Simulation summary

Calculations on marcasite-type OsAs2 with r²SCAN (remark: without LO-TO splitting) yield a highest phonon wavenumber at q = 0 (without LO–TO splitting) of 323 1/cm.
With MACE-MPA-0 (machine-learned potential), we obtain for orthorhombic GaAlNP in No. 25 (remark: without LO-TO splitting) a highest phonon wavenumber at q = 0 (without LO–TO splitting) of 498 1/cm.
Calculations on orthorhombic Ti2N2IBr in No. 25 with SevenNet-0+D3(BJ) (machine-learned potential) (remark: without LO-TO splitting) yield a highest phonon wavenumber at q = 0 (without LO–TO splitting) of 499 1/cm.
With PET-OMat-S (machine-learned potential), we obtain for monoclinic AgCrSnS4 in No. 10 (remark: without LO-TO splitting) a highest phonon wavenumber at q = 0 (without LO–TO splitting) of 321 1/cm.